{"formula": "amorphous ZrO2 on amorphous Al2O3", "case": "O atom (bonded to 1 Al at 1.85 Å and 2 Zr at 2.04 to 2.15 Å; 2.9 Å from the defect's centre; 1.7 Å into the amorphous ZrO2 from the interface) at an O vacancy (charge 0; 3.1 Å into the amorphous ZrO2 from the interface) in a stack", "xc": "HSE06", "remark": "one small model of the interface; includes a wider rearrangement of the stack", "intrinsic-atomic-orbital (IAO) charge of O (ground state) [e]": -0.82}